Simulation summary

Within r2SCAN+rVV10, SiMe3Cl adsorbed on amorphous SiO2 with 4.1 OH per nm² (0.69 intact molecules per nm²) (remark: this method missed its lab check; one small patch, and a learned potential made the glass; the surface is metastable, as it has a lower form) is found to have an adsorption energy, defined as E(adsorbate/surface) − E(surface) − E(free adsorbate) of -0.83 eV.